Simulation summary

[r2SCAN meta-GGA] Ta₃C₂ in No. 166, spin polarisation off: density = 14.78 g/cm³, cohesive energy = 8.53 eV/atom, states at Fermi level = 0.22 per eV per atom
[r2SCAN+rVV10] MnSI in Pmmn: exfoliation energy = 16.0 meV/Å²